DFT results

Formula	Symmetry	Case	lab value	Theory	Remark	Result
ZrS2	-	neutral S(Zr) in a sheet, 36-atom simulation cell, biaxially strained in-plane by -0.75%	-	DFT (LDA)	doubtful	electron affinity 5.5 eV
RuIrO4 (010) surface	Cmmm	9.5-Å-thick slab	-	DFT-r2SCAN	-	work function 6.0 eV
ordered Cs2SiAs1.5P0.5	Cm	-	-	DFT-PBEsol	-	energy of formation -0.5 eV/atom
AgCuS (010) surface	Cmcm	6.7-Å-thick slab	-	DFT-r2SCAN	-	electron affinity 4.3 eV
Ruddlesden–Popper Cs2CdCl4	-	-	-	DFT-HSE06	-	theoretical smallest direct gap 4.875 eV
GeSi2N4	P21/m	-	-	TPSS	doubtful: it includes the strain energy of another functional's geometry	energy of formation -0.8 eV/atom
ordered Hf0.5Ti0.5S2	P2/m	2D form, 2 monolayers	-	PBE+D3(BJ)	-	cleavage energy 0.5 J/m2
ordered Al0.5In0.5N	P4/mmm	-	-	r²SCAN+D3(BJ)	-	volume 11 Å³/atom
ordered Si0.5Ge0.5 (100) surface	Pmma	4.0 Å thick hydrogen-passivated film	-	DFT-PBE	-	ionization energy 5.0 eV
TaWGe2Si2 (100) surface	C2/m	8.2-Å-thick slab	-	DFT-PBEsol	-	work function 4.4 eV
rock-salt ScN (001) surface	Fm-3m	4.5-Å-thick slab	-	DFT-r2SCAN	-	electron affinity 2.6 eV
MnP-type NiSi	Pnma	(100) surface, 7.6 Å film	NiSi (Pnma): work function = 4.84 eV	DFT-PBEsol	-	work function 4.7 eV
In3PAs2	P3m1	neutral P(As) (site 1 of 2), 24-atom supercell, referenced to the pure elements	-	PBE+D3(BJ)	doubtful: it includes the strain energy of another functional's geometry	defect formation energy 0.1 eV
corundum-type In2O3 (0001) surface	-	9.7-Å-thick slab	bulk In2O3 (bixbyite, Ia-3): optical gap = 3.71 eV	HSE06@PBE	-	theoretical smallest direct gap 2.841 eV
Sr2PH (11-20) surface	P3m1	4.4-Å-thick slab	-	DFT-PBE	-	electron affinity 1.7 eV
Al4In2Te3Se3	-	2D form	-	PET-MAD-S 1.6 (machine-learned potential)	-	energy of formation -0.6 eV/atom